Computed values

amorphous-phase Ga$_{2}$O$_{3}$, O atom (bonded to 3 Ga; 3.99 Å from the defect) at an O vacancy (charge +2; the missing O was bonded to 3 Ga; nearest metals Ga at 1.9 Å, Ga at 2.1 Å, Ga at 2.4 Å, Ga at 3.5 Å and Ga at 3.5 Å) | LAK on r2SCAN geometries (remark: such values missed their lab check; a learned potential made the glass) | C_Q(¹⁷O) 4.48 MHz
amorphous In-Ga-Zn-O (In:Ga:Zn = 1:4:1), O atom (bonded to 2 In and 2 Zn; 3.40 Å from the defect) at interstitial H (charge -1; as H on metal; nearest metals In at 1.8 Å, Ga at 2.2 Å, Ga at 2.5 Å, Ga at 2.7 Å and In at 2.8 Å) | r²SCAN (remark: such values missed their lab check; a learned potential made the glass; usually not the lowest form at this charge; includes a lasting rearrangement of the glass) | C_Q(¹⁷O) 2.77 MHz | η$_{Q}$ 0.50
amorphous In-Ga-Zn oxide (In:Ga:Zn = 3:2:1), O atom (bonded to 1 In, 2 Ga and 1 Zn; 2.84 Å from the defect) at an O vacancy holding two H (charge 0; as two H on metals; the missing O was bonded to 1 In and 2 Ga; nearest metals Ga at 2.1 Å, In at 2.1 Å, Ga at 2.4 Å, Ga at 3.2 Å and In at 3.7 Å) | LAK on r2SCAN geometries (remark: such values missed their lab check; a learned potential made the glass) | C_Q(¹⁷O) 1.92 MHz
amorphous In-Ga-Zn oxide (In:Ga:Zn = 2:1:3), O atom (bonded to 1 In and 2 Zn at 1.94 to 2.06 Å), defect-free, quenched sample 4 | r²SCAN (remark: such values missed their lab check; a learned potential made the glass) | C_Q(¹⁷O) -3.48 MHz | η$_{Q}$ 0.72
a-In-Ga-O (cation ratio In:Ga = 3:1), O atom (bonded to 4 In at 2.12 to 2.38 Å), quenched sample no. 8, free of defects | r²SCAN (remark: such values missed their lab check; a learned potential made the glass) | C_Q(¹⁷O) -2.87 MHz | η$_{Q}$ 0.48
a-In-Ga-O (cation ratio In:Ga = 2:1), O atom (bonded to 2 In and 2 Ga; to 1 In and 2 Ga without the defect; 3.20 Å from the defect) at an O vacancy (charge 0; the missing O was bonded to 2 In and 2 Ga; nearest metals In at 1.8 Å, Ga at 1.8 Å, In at 2.1 Å, Ga at 2.3 Å and Ga at 3.7 Å) | LAK on r2SCAN geometries (remark: such values missed their lab check; a learned potential made the glass) | C_Q(¹⁷O) 1.89 MHz
amorphous In-Ga-Zn-O (In:Ga:Zn = 4:2:3), O atom (bonded to 1 In, 1 Ga and 1 Zn; 3.02 Å from the defect) at interstitial H (charge -1; as H on metal; nearest metals Zn at 1.6 Å, In at 2.0 Å, Zn at 2.7 Å, Zn at 2.8 Å and Zn at 3.1 Å) | HSE06 on r2SCAN geometries (remark: such values missed their lab check; a learned potential made the glass; usually not the lowest form at this charge; includes a lasting rearrangement of the glass) | C_Q(¹⁷O) 5.41 MHz
amorphous In-Ga-Zn-O (In:Ga:Zn = 2:3:1), O atom (bonded to 1 In and 2 Ga; 3.42 Å from the defect) at an O vacancy (charge +2; the missing O was bonded to 1 In and 2 Ga; nearest metals In at 2.0 Å, Ga at 2.3 Å, Ga at 2.5 Å, Ga at 3.5 Å and Ga at 3.7 Å) | r²SCAN (remark: such values missed their lab check; a learned potential made the glass; includes a lasting rearrangement of the glass) | C_Q(¹⁷O) 5.83 MHz | η$_{Q}$ 0.22
a-Ga-Zn-O (cation ratio Ga:Zn = 1:1), O atom (bonded to 2 Ga and 1 Zn at 1.81 to 2.00 Å), quenched sample no. 4, free of defects | HSE06 on r2SCAN geometries (remark: such values missed their lab check; a learned potential made the glass) | C_Q(¹⁷O) 5.36 MHz
amorphous Ga-Zn oxide (Ga:Zn = 5:1), O atom (bonded to 2 Ga and 1 Zn; 3.84 Å from the defect) at interstitial H (charge +1; as a hydroxyl; nearest metals Ga at 2.4 Å, Zn at 2.5 Å, Ga at 3.0 Å, Ga at 3.1 Å and Ga at 3.2 Å) | r²SCAN (remark: such values missed their lab check; a learned potential made the glass) | C_Q(¹⁷O) 5.21 MHz | η$_{Q}$ 0.37
a-In-Zn-O (cation ratio In:Zn = 1:2), O atom (bonded to 3 In and 1 Zn; 4.00 Å from the defect) at an O vacancy holding two H (charge +2; as one H on metal and a hydroxyl; the missing O was bonded to 1 In and 3 Zn; nearest metals Zn at 1.9 Å, Zn at 2.0 Å, In at 2.2 Å, Zn at 2.2 Å and Zn at 2.8 Å) | HSE06 on r2SCAN geometries (remark: such values missed their lab check; a learned potential made the glass) | C_Q(¹⁷O) 2.92 MHz
a-Ga-Zn-O (cation ratio Ga:Zn = 1:5), O atom (bonded to 4 Zn; 2.93 Å from the defect) at an O vacancy holding two H (charge 0; as two H on metals; the missing O was bonded to 4 Zn; nearest metals Zn at 1.6 Å, Zn at 2.1 Å, Zn at 2.1 Å, Zn at 2.7 Å and Zn at 3.5 Å) | LAK on r2SCAN geometries (remark: such values missed their lab check; a learned potential made the glass; includes a lasting rearrangement of the glass) | C_Q(¹⁷O) -2.07 MHz
amorphous In-Ga-Zn-O (In:Ga:Zn = 1:1:2), O atom (bonded to 2 In and 1 Ga; 2.96 Å from the defect) at interstitial H (charge -1; as a hydroxyl; nearest metals Zn at 2.5 Å, Zn at 2.6 Å, Zn at 2.6 Å, Zn at 2.6 Å and In at 2.7 Å) | LAK on r2SCAN geometries (remark: such values missed their lab check; a learned potential made the glass; it may ionize in a larger cell; metals trap two of the electrons, and in HSE06 such forms are almost never as stable as charge +1; includes a lasting rearrangement of the glass) | C_Q(¹⁷O) 4.48 MHz
amorphous In-Ga-Zn-O (In:Ga:Zn = 1:2:1), O atom (bonded to 1 In, 1 Ga and 1 Zn at 1.85 to 2.06 Å), quenched sample no. 8, free of defects | r²SCAN (remark: such values missed their lab check; a learned potential made the glass) | C_Q(¹⁷O) 4.47 MHz | η$_{Q}$ 0.28
amorphous In2O3, O atom (bonded to 4 In at 2.09 to 2.27 Å) (the higher in coupling of 2 such), defect-free, quenched sample 7 | HSE06 on r2SCAN geometries (remark: such values missed their lab check; a learned potential made the glass) | C_Q(¹⁷O) 4.55 MHz
a-In-Ga-O (cation ratio In:Ga = 1:5), O atom (bonded to 3 Ga; 2.79 Å from the defect) at an O vacancy (charge +2; the missing O was bonded to 3 Ga; nearest metals Ga at 2.1 Å, Ga at 2.5 Å, Ga at 2.8 Å, Ga at 3.1 Å and Ga at 3.2 Å) | r²SCAN (remark: such values missed their lab check; a learned potential made the glass) | C_Q(¹⁷O) 5.58 MHz | η$_{Q}$ 0.60